compound  system  method  remark  result
an O vacancy near the interface of amorphous ZrO2 on amorphous Al2O3  0.6 Å into the amorphous ZrO2 from interface 2, at a site bonded to 1 Al + 3 Zr  DFT-HSE06  one site in one model; a metastable level; a nearby site is lower; a lower state of another sort isn't counted; a lower structure may be missing; this method missed its lab check  thermodynamic transition level ε(+2/+1) relative to the valence band maximum of amorphous ZrO2 3.55 eV; (+2/+1) charge transition level below the CBM of amorphous ZrO2 1.51 eV; thermodynamic transition level ε(+2/+1) relative to the valence band maximum of amorphous Al2O3 3.15 eV; (+2/+1) charge transition level below the CBM of amorphous Al2O3 2.28 eV
H_i near the a-ZrO2/a-SiO2 interface  site in a-SiO2 at 1.3 Å from interface no. 1, bound to 1 O in the +1 state and to 1 Si in the -1 state  DFT-HSE06  one site in one model; one charge is only metastable; the H stays a proton, with its electrons on the stack's own atoms; this method missed its lab check  thermodynamic transition level ε(+1/0) relative to the valence band maximum of amorphous ZrO2 5.23 eV; (+1/0) charge transition level below the CBM of amorphous ZrO2 -0.16 eV; thermodynamic transition level ε(+1/0) relative to the valence band maximum of amorphous SiO2 6.00 eV; (+1/0) charge transition level below the CBM of amorphous SiO2 1.48 eV